Computed values

alpha-quartz SiO₂ (space group P3₂21), (As_Si + F_O) complex, charge +1, spin 1/2, about C1 symmetry, nucleus: O with 1 Si at 1.66 Å and 1 As at 1.69 Å, 1.69 Å from the atom with the most spin by r²SCAN on HSE06 geometries (remark: this charge is never the stable one) → C_Q(¹⁷O) -7.92 MHz, Voronoi atomic spin population ρ 0.140 electrons
monoclinic HfO₂, C_O defect, charge +1, spin 1/2, on the O site with 3 Hf at a mean 2.08 Å, about C1 symmetry, nucleus: O with 3 Hf at 2.05 to 2.13 Å, 2.72 Å from the atom with the most spin by PBEsol on HSE06 geometries (remark: the sign means little, as η is near 1) → C_Q(¹⁷O) -0.54 MHz
α-Al₂O₃ (space group R3̄c), Si_Al defect, charge 0, spin 1/2, about C3 symmetry, nucleus: O with 1 Si at 1.73 Å and 3 Al at 1.88 to 2.10 Å, 1.73 Å from the atom with the most spin, mean of 3 alike by HSE06 (remark: this charge is never the stable one; the sign means little, as η is near 1) → C_Q(¹⁷O) -3.00 MHz, η 0.91